First-principles data

1. ordered Sc0.25Al0.75N (P3m1, #156): GGA-PBE (remark: without LO-TO splitting) highest optical phonon frequency at Γ 784 cm^-1